Computed values

* antifluorite PbMg₂, substitutional Al impurity at the Pb site, Al doping level: 6.25%: DFT (r2SCAN) lattice parameter a 6.814 Å, average nearest-neighbor distance at the 8-coordinate dopant site 2.837 Å, per-atom volume change ΔV/V_0 -0.408 %